{"formula": "NaO2", "sg": "Pnnm", "case": "(010) surface, 13.9 Å film", "xc": "PBEsol", "D(E) averaged from about 0.2 eV below to about 0.2 eV above E_F [states/eV per atom]": 1.155}
{"formula": "B6La", "sg": "Pm-3m", "xc": "AM05", "D(E) averaged from about 0.2 eV below to about 0.2 eV above E_F [states/eV per atom]": 0.126}
{"formula": "Fe3Ge", "sg": "Pm-3m", "case": "(111) slab, 8.3 Å thick", "xc": "PBE", "remark": "doubtful: it includes the strain energy of another functional's geometry", "surface energy per unit area [J/m^2]": 1.48}
{"formula": "PbSb2Te4", "case": "free-standing 2D crystal", "xc": "HSE06", "theoretical band-gap energy [eV]": 1.15}
{"formula": "Ba3S6Sc2", "sg": "I4/mmm", "xc": "PBEsol", "a [Å]": 4.898, "c-axis length [Å]": 24.70, "ρ [g/cc]": 3.890, "mean nearest-neighbour distance [Å]": 2.625, "mean nearest-neighbour (NN) distance of barium for a coordination number of 8 [Å]": 3.317}
{"formula": "Ag2S", "sg": "Cmcm", "xc": "PBE", "a [Å]": 4.601, "b [Å]": 7.420, "c-axis length [Å]": 7.957}
{"formula": "beta-Si3N4", "sg": "P63/m", "case": "(0001) surface, 7.2 Å film", "xc": "LDA", "E_vac − E_CBM [eV]": 4.13, "experiment": "Si3N4 (amorphous): electron affinity = 2.1 eV"}
{"formula": "Ba2MnO6Zr", "sg": "P4/mmm", "xc": "PET-OMat-S (machine-learned potential)", "remark": "not the ground state", "Hill shear modulus [GPa]": 93.46, "Hill Young's modulus E_H [GPa]": 228.2, "C11 [GPa]": 280.8, "C12 [GPa]": 82.01, "C13 [GPa]": 69.68, "C33 [GPa]": 229.0}
{"formula": "Ag3AuCu8Sn4", "sg": "Cm", "xc": "r2SCAN", "D(E) averaged from about 0.4 eV below to about 0.4 eV above E_F [states/eV per atom]": 0.274}
{"formula": "Ti", "case": "(0001) slab, about 12 Å thick, with copper in place of the outermost titanium", "xc": "vdW-DF-cx", "vacuum work function [eV]": 3.76}
{"formula": "NW", "sg": "P63mc", "case": "(10-10) slab, 7.5 Å thick", "xc": "MACE-MPA-0 (machine-learned potential)", "surface energy per unit area [J/m^2]": 1.59}
{"formula": "ordered Si2.5Ge0.5C2", "sg": "Cm", "case": "neutral point defect V_C (site 4 of 4), supercell size: 30 atoms, reference: pure elements", "xc": "PBEsol", "formation enthalpy [eV]": 1.20}
{"formula": "Ba2O8TeW", "sg": "I-4", "xc": "PBEsol", "Hill shear modulus [GPa]": 24.46, "Hill Young's modulus E_H [GPa]": 64.91, "maximum zone-centre vibrational frequency of the computational cell [1/cm]": 909.7, "BaWO4–BaTeO4 mixing energy (I41/a endmembers as reference) [meV atom⁻¹]": 0.436, "Poisson's ratio ν_H in the Hill approximation": 0.327, "polycrystalline P-wave velocity [km/s]": 3.989}
{"formula": "Sr", "case": "(10-10) film, about 11 Å thick, with Pb for the outermost Sr", "xc": "HSE06", "remark": "doubtful: this k-mesh is coarse for a metal", "vacuum work function [eV]": 3.04}
{"formula": "NbO4Ti", "sg": "Cmmm", "xc": "r2SCAN", "D(E) averaged from about 0.2 eV below to about 0.2 eV above E_F [states/eV per atom]": 0.552}
{"formula": "SSb2SeTe", "sg": "P2/m", "case": "free-standing 2D crystal, 3-layer-thick film", "xc": "PBE+D3(BJ)", "E_vac − E_CBM [eV]": 4.74}
{"formula": "Al2As3Ga", "sg": "P3m1", "case": "neutral point defect V_Al (site 1 of 2), in-plane biaxial strain of +1%, (0001) orientation (pseudocubic {111}), 54-atom simulation cell", "xc": "HSE06", "remark": "doubtful", "theoretical maximum gap around the Fermi energy [eV]": 1.102, "M_tot per cell [μB]": 3}
{"formula": "CdGa2In2MgO8", "sg": "Cm", "xc": "revPBE", "theoretical band-gap energy [eV]": 1.55}
{"formula": "Th2Co17", "sg": "R-3m", "case": "neutral Co vacancy (site 4 of 4), 38-atom cell, Co-rich", "xc": "MACE-MPA-0 (machine-learned potential)", "formation enthalpy [eV]": 1.38}
{"formula": "Ag6LiInS4", "sg": "I222", "xc": "PBEsol", "harmonic average of the effective mass of holes over crystal directions [m_e]": 0.871}
{"formula": "BCoNi", "sg": "Ima2", "xc": "vdW-DF2", "theoretical band-gap energy [eV]": 0.00}
{"formula": "Mo2S3Se", "sg": "C2/m", "case": "sheet, 2 layers", "xc": "PBE0@PBE", "E_vac − E_CBM [eV]": 3.79}
{"formula": "AgLi2Sn", "sg": "Fm-3m", "case": "(110) slab, 4.5 Å thick", "xc": "LDA", "remark": "doubtful", "minimum nearest-neighbour distance [Å]": 2.753}
{"formula": "ordered In0.5Ga0.5S", "sg": "R3m", "case": "free-standing 2D crystal, 2-layer-thick film", "xc": "r²SCAN+rVV10", "remark": "doubtful", "VBM depth below vacuum [eV]": 5.91}
{"formula": "half-Heusler NiSbSc", "case": "neutral point defect V_Sb, 48-atom host supercell", "xc": "PBE", "remark": "doubtful: the moment doesn't fit the electron count, so bands are partly filled on this k-mesh", "M_tot per cell [μB]": 0.741, "largest local spin magnetic moment μ_spin [μB]": 0.069}
{"formula": "BiSbSeTe2", "sg": "P21/m", "case": "free-standing 2D crystal, 1-layer", "xc": "PBE+D3", "E_vac − E_CBM [eV]": 4.41}
{"formula": "Pt2TiAl6", "sg": "C2/m", "xc": "PBE", "a [Å]": 5.800, "b [Å]": 5.811, "c-axis length [Å]": 10.35}
{"formula": "C", "sg": "R-3m", "case": "Ga substituting for C, under +0.5% of biaxial strain in the (111) plane, 1 in 32", "xc": "PBEsol", "a [Å]": 2.528, "c-axis length [Å]": 6.298, "average bond length at the dopant site (4 nearest neighbors) [Å]": 1.803, "lattice volume change on a per-atom basis [%]": 2.291}
{"formula": "CdMnSe2", "sg": "Cm", "case": "point defect Cl_Se (next to 3 Cd and 1 Mn), 1 out of 16", "xc": "r2SCAN", "a [Å]": 7.315, "b [Å]": 4.264, "c-axis length [Å]": 7.383, "average bond length at the dopant site (4 nearest neighbors) [Å]": 2.726, "lattice volume change on a per-atom basis [%]": 0.840}
{"formula": "LaPt2Zn3", "sg": "P6/mmm", "xc": "SevenNet-l3i5 (machine-learned potential)", "atomic volume [Å³ per atom]": 18.8}
{"formula": "Bi3GeSb3Se12Sn2", "case": "free-standing 2D crystal", "xc": "PBEsol", "vacuum work function [eV]": 5.52}
{"formula": "YSc2N3", "sg": "P-3m1", "case": "(10-10) surface, 5.6 Å film", "xc": "PBEsol", "surface energy per unit area [J/m^2]": 3.14}